Crystal	Space group	Case	Functional	Remark	Result
NaTaO3 with the perovskite structure	-	(111) film at 0% biaxial strain, space group Pnma, pseudocubic axes a ≤ b ≤ c, single domain at 0 K and fixed strain	DFT-LDA	the same calculation in r2SCAN+rVV10 missed its lab check; functionals give different space groups; the soft mode is very sensitive to the pseudopotentials	avg. static dielectric constant κ 112; out-of-plane ε(0) 106; static k-value in the a direction 104; static permittivity εb 104; c-axis static dielectric constant 128
thermal ALD of Pt on Pt(111) from Pt(acac)2, then NH3, then H2	-	doses: 10 Pa for 2 s then 100 Pa for 10 s then 100 Pa for 10 s, with 5 s purges, acac: acetylacetonate	a mean-field microkinetic model on optB88-vdW//rev-vdW-DF2 (worse than guessing on published processes)	this model missed its lab check; the model has no sink for the precursor's carbon, so any that stays limits growth; the window has gaps	lower bound of the atomic layer deposition temperature window, scanned over 50–400 °C 175 °C
bare RuO2(110)	-	ordered monolayer of the carboxylic acid C19H38O2 (R-COOH → RCOO* + H*, R = octadecyl, H* on a surface anion), 2.55 molecules per nm², 1 per cell	rev-vdW-DF2	not checked against measurements; r2SCAN+rVV10's magnetism here may be an artefact; without spin, though the layer may be magnetic	ΔE_rxn per molecule (vs uncoated surface + gas, negative if favourable) -4.06 eV; areal reaction energy ΔE/A (uncoated surface and gas as reference, ΔE < 0 favorable) -10.4 eV/nm²
gas-phase reaction Mo(CH2CHCH2)4 + HCOOH → Mo(CH2CHCH2)3(HCOO) + CH3CHCH2	-	-	PW6B95-D3(BJ)//ωB97X-D3(BJ)	the same calculation in ωB97M-V missed its lab check on activation energies; part of the path wasn't followed, so the barrier may be higher	activation enthalpy ΔH‡ at 298 K for the singlet pathway from isolated reactants 94.3 kJ/mol
ordered AlSb0.125As0.875	F-43m, cubic	Mn_Al, an ordered alloy, on the 16e site with 3 As + 1 Sb neighbours at a mean 2.49 Å	HSE06 hybrid DFT	this method missed its lab check on levels	300 K emission peak width (FWHM) for capture of a CBM electron by the 0 charge state 0.22 eV
BH2 adsorbed on Mo(321) precovered with 7.2 Cl per nm²	-	1.11 nm² cell	rev-vdW-DF2	the layer rearranges into a higher form than its reference, and a lower one may exist	smallest bond length between B of the adsorbate and Mo of the surface 2.23 Å; smallest bond length between H of the adsorbate and Mo of the surface 1.93 Å; length of the longest B-H bond within the adsorbed species 1.29 Å
amorphous 1:3:6 indium-gallium-zinc oxide	-	Zn atom (bonded to 4 O; 3.73 Å from the defect) at an O vacancy (charge 0; the missing O was bonded to 1 Ga and 2 Zn; nearest metals Zn at 1.3 Å, Ga at 1.6 Å, Ga at 2.8 Å, Zn at 2.9 Å and Zn at 3.4 Å)	r2SCAN meta-GGA	such values missed their lab check; a learned potential made the glass	C_Q (e²qQ/h) of ⁶⁷Zn 32.0 MHz; asymmetry parameter of the nuclear quadrupole interaction 0.16
Al7BN8	Cm, monoclinic	Mn_i, an ordered alloy	HSE06 hybrid DFT	a lower state may be missing; a further charge may be stable; this method missed its lab check	most positive stable charge 3 e; lowest value of q among the stable charge states -1 e
gas-phase MoO2Cl2···In(CH3)3 adduct formed prior to ligand exchange to MoO2(CH3)Cl and In(CH3)2Cl	-	singlet	PBE0-D3(BJ)//ωB97X-D3(BJ)	not checked against measurements	relative enthalpy at 298 K (vs. separated reactants) -23.9 kJ/mol
TaSi2	P6_222, hexagonal	indium diffusion by exchange with a vacancy, on Si's site, paired with a vacancy of Si	r2SCAN meta-GGA	-	indium Bader net charge in the minimum-energy state 0.06 e; magnetic moment of the indium atom in the minimum-energy configuration 0 μ_B; defect-induced volume change upon relaxation, lowest-energy state 7.9 Å3; closest In-Si contact in the lowest-energy structure 2.59 Å; closest In-Ta contact in the lowest-energy structure 2.75 Å
α-quartz GeO2	P3121	Y on Ge's site, charge 0, spin 1/2, about C1 symmetry, nucleus: Y with 6 O at 2.04 to 3.05 Å, part of the defect, 2.48 Å from the atom with the most spin	HSE06 hybrid DFT	a lower, rearranged state exists; the isotropic part lacks core polarization	yttrium-89 principal hyperfine coupling closest to zero 4.78 MHz; ⁸⁹Y hyperfine A-tensor eigenvalue of second-largest magnitude 4.82 MHz; largest-magnitude principal value of the ⁸⁹Y hyperfine tensor 4.97 MHz
non-crystalline Ga-Zn oxide of metal composition Ga:Zn = 1:2	-	Zn atom (with a share of the trapped electrons; neighbours O at 1.90, 2.10 and 2.15 Å; nearest metal Zn at 2.37 Å; 1.97 Å from the defect) at an O vacancy holding one H (charge -1; as H on metal; the missing O was bonded to 4 Zn; nearest metals Zn at 1.8 Å, Zn at 1.8 Å, Zn at 2.0 Å, Zn at 2.2 Å and Ga at 3.1 Å)	LAK ΔSCF on r2SCAN geometries	not checked against measurements; a learned potential made the glass; it may ionize in a larger cell; metals trap two of the electrons, and in HSE06 such forms are almost never as stable as charge +1; without the cell's charged background, about 0.2 eV higher per unit of positive charge	core-electron binding energy shift ΔCEBE of Zn 2p from the Zn mean in the defect-free film -0.50 eV
Rh(acac)3(ads) → Rh(acac)2(ads) + acac(ads) on NH-precovered Rh(211) (5.6 NH/nm²)	-	1.78 nm² cell, acac: acetylacetonate	rev-vdW-DF2	this method missed its lab check on clean surfaces' barriers; DFT didn't follow the whole path	reaction barrier measured from the adsorbed reactant 1.37 eV
the reaction Ru(cod)(CO)3* → Ru(cod)(CO)2* + CO* on Ru(0001) precovered with 7.5 CO per nm²	-	1.59 nm² cell, cod: 1,5-cyclooctadiene	harmonic transition-state theory on RPBE//rev-vdW-DF2	a ligand is bound by another atom than usual; may be too fast, as any rise to the separated fragments isn't counted; the reactant is unbound in this method, so this means little	log10 of the forward rate constant in s⁻¹ at 200 °C 13.0; log10 of the forward rate constant in s⁻¹ at 300 °C 13.1; log10 of the forward rate constant in s⁻¹ at 400 °C 13.1
amorphous Al2O3 capped with amorphous ZrO2	-	O vacancy (charge +2; 0.5 Å into the amorphous Al2O3 from the interface; nearest its centre are O at 1.5 Å, Al at 2.0 Å and O at 2.0 Å) in a stack	PBEsol on HSE06 geometries	atoms' shifts narrowly missed their lab check; one small model of the interface; includes a wider rearrangement of the stack	initial-state O 1s binding energy shift due to the defect, for a single atom 1.5 Å from the defect centre -0.03 eV; initial-state Al 2p binding energy shift due to the defect, for a single atom 2.0 Å from the defect centre 0.33 eV; initial-state O 1s binding energy shift due to the defect, for a single atom 2.0 Å from the defect centre 0.58 eV; initial-state Zr 3d binding energy shift due to the defect, for a single atom 2.1 Å from the defect centre 0.41 eV; initial-state Al 2p binding energy shift due to the defect, for a single atom 2.6 Å from the defect centre -0.26 eV; initial-state O 1s binding energy shift due to the defect, for a single atom 2.7 Å from the defect centre 0.21 eV
a-InGaZnO4 (6.9 OH/nm²)	-	reaction OH* + AcOH → OAc* + H2O (surface group's replacement), 1.16 nm² cell	r2SCAN+rVV10	one patch of a glass that a learned potential made	new Ga-O bond length in the product 1.94 Å
single V adatom on the Fe(100) surface	-	-	RPBE	the same calculation in r2SCAN+rVV10 missed its lab check on barriers; functionals disagree on its spin	exchange-mechanism migration barrier of the adatom at the surface 0.758 eV
sinoite (Si2N2O)	-	vanadium on the silicon site, charge 0, spin 1/2, about C1 symmetry, nucleus: Si with 1 O at 1.62 Å and 3 N at 1.71 to 1.73 Å, 3.16 Å from the atom with the most spin	HSE06 hybrid DFT	the isotropic part lacks core polarization	isotropic hyperfine constant a(²⁹Si) -22.5 MHz; ²⁹Si anisotropic hyperfine parameter b (with A∥ = a + 2b) -1.53 MHz
reaction intermediate of RuH2(PF3)3 + SiH4 → RuH3(SiH3)(PF3)3 (oxidative addition, gas phase)	-	singlet, with both the old and the new bonds	r2SCAN-D4//ωB97X-D3(BJ)	not checked against measurements	relative enthalpy at 298 K (vs. separated reactants) -124.3 kJ/mol
cation-codoped polar orthorhombic Hf0.5Zr0.5O2 containing Ba (3.12% of cation sites) and W (3.12% of cation sites)	-	stress-free, one quasi-random Hf15Zr15BaWO64 cell, uniform polarization reversal with oxygen crossing the cation planes, through Pbcm	r2SCAN meta-GGA	the same calculation in r2SCAN+rVV10 missed its lab check; real films switch at far lower fields	intrinsic coercive field for forward switching, from the steepest slope of the energy path 16.1 MV/cm; backward-switching intrinsic Ec, from the steepest gradient of the energy–polarization path 17.7 MV/cm
corundum (Al2O3)	-	Zn_Al-C_O complex, charge +2, C1 symmetry, local vibrational mode: the 2nd highest of 2, an asymmetric O-C-O stretch	r2SCAN meta-GGA	its lab check passed, but had no case like this	harmonic frequency ω 934 cm^-1; harmonic LVM frequency (defect carbon as ¹³C instead of ¹²C) 916 cm^-1
zinc-blende GaAs	F-43m	interstitial Cr, charge +1, 5 unpaired electrons	r2SCAN + T-matrix	not checked against measurements; the defect's scattering is probably a little low; a charged defect's resonance can depend on the cell's size; leaves out scattering by the defect's spin or reorientation	lowest frequency of resonant phonon scattering, identified from phase shifts, sharp or broad 3.5 THz
monoclinic ZrO2	P21/c	Nb on Zr's site, charge 0, spin 1/2, about C1 symmetry, nucleus: O with 1 Nb at 2.00 Å and 2 Zr at 2.10 to 2.15 Å, 2.0 Å from the atom with the most spin	DD-PBE0 on HSE06 geometries	-	isotropic part of the ¹⁷O hyperfine tensor 4.00 MHz; anisotropic ¹⁷O hyperfine coupling constant b (A∥ = a + 2b) -3.61 MHz; atomic spin population (Voronoi partitioning) 0.026 electrons
bare AlN(10-10) surface	-	ordered monolayer of the sulfonic acid C18H38O3S (R-SO3H → RSO3* + H*, R = octadecyl, H* on a surface anion), 3.24 molecules per nm², 1 per cell	optB88-vdW on rev-vdW-DF2 geometries	not checked against measurements	ΔE_rxn per molecule (vs uncoated surface + gas, negative if favourable) -7.07 eV
IrO2	P42/mnm	Ge on Ir's site, rich limits set by the pure elements or spontaneous vacancies, ignoring other compounds	RPBE on r2SCAN geometries	not checked against measurements	dissolution energy of Ge from bulk Ge (Ir-rich) -1.99 eV; dissolution energy of Ge from bulk Ge (O-rich) -3.82 eV
β-Ga2O3	C2/m	Be on Ga's site next to interstitial Li, charge +1, spin 1/2, on the Ga site with 4 O at a mean 1.84 Å, about Cs symmetry, nucleus: Ga with 5 O at 1.82 to 1.99 Å and 1 Li at 2.36 Å, 2.35 Å from the atom with the most spin	r2SCAN on HSE06 geometries	the isotropic part lacks core polarization; in a test radical the isotropic part was over 25% off the all-electron value	isotropic hyperfine parameter a(⁶⁹Ga) -87.5 MHz; ⁶⁹Ga anisotropic hyperfine parameter b (A∥ = a + 2b) 1.75 MHz
non-crystalline In-Ga oxide of metal composition In:Ga = 2:1	-	O atom (bonded to 3 In and 1 Ga; to 2 In and 1 Ga without the defect; 3.09 Å from the defect) at an O vacancy holding one H (charge +1; as H on metal; the missing O was bonded to 1 In and 2 Ga; nearest metals In at 1.6 Å, Ga at 1.9 Å, Ga at 3.2 Å, In at 3.2 Å and Ga at 3.3 Å)	LAK on r2SCAN geometries	such values missed their lab check; a learned potential made the glass; includes a lasting rearrangement of the glass	nuclear quadrupole coupling constant C_Q of ¹⁷O 2.47 MHz
a 2-atom Sb cluster on monolayer 1T-HfS2	-	lowest form found, unreacted with the surface	HSE06+D3(BJ)//r2SCAN+rVV10	the same calculation in r2SCAN+rVV10 missed its lab check	Eb = [n E_adatom/slab − E_cluster/slab − (n − 1) E_slab]/n 0.99 eV; adatom detachment energy (one atom, final state an isolated adatom) 1.97 eV; per-atom atomisation energy of the adsorbed cluster into gas-phase atoms, leaving the clean slab 1.72 eV
(101) surface of α-cristobalite SiO2 with 4.9 Q³ silanols/nm²	-	band of the rock of CH3 bonded to N (mixed with the bend of OH bonded to Si; the higher in wavenumber of 2 such; one mode per cell) at the reacting site after the step O-HfCl3* + MeNH2 → O-HfCl2(NHMe)* + HCl (earlier: HfCl4 binds at O-H and loses Cl as HCl), 1.6 nm² cell	r2SCAN+rVV10	not checked against measurements; the product may have lower forms	IIR per cell (E ⊥ surface) 3.2 km/mol
HF2⁻-mediated Si–O bond scission in the SiO2 model cluster Si(OH)3-OSi(OSiH3)3 in water	-	3 further explicit waters, etchant at 1 mol/L, an alternative to the lowest path found, associative path	r2SCAN-D4/SMD//B3LYP-D4	this method missed its lab check	free energy of activation ΔG_act (25 °C, max. rise from reactants or any prior minimum) 37.4 kJ/mol
Aurivillius-phase SrBi2Ta2O9	Cmc21	interstitial N	HSE06 hybrid DFT	a lower state may be missing; the host's gap is unsure; this method missed its lab check	(+3/0) thermodynamic transition level above the valence band edge 2.23 eV; (+3/0) thermodynamic transition level below the conduction band edge 1.53 eV; (0/-1) thermodynamic transition level above the valence band edge 2.23 eV; (0/-1) thermodynamic transition level below the conduction band edge 1.52 eV; (-1/-3) thermodynamic transition level above the valence band edge 3.37 eV; (-1/-3) thermodynamic transition level below the conduction band edge 0.39 eV
C	Fd-3m, cubic	S_C, charge +1, 1 unpaired electron	HSE06 (partly with r2SCAN force constants) + T-matrix	not checked against measurements; leaves out scattering by the defect's spin or reorientation; from a small supercell, whose images affect the defect strongly; the force constants are rough	lowest frequency of resonant phonon scattering, identified from phase shifts, sharp or broad 12 THz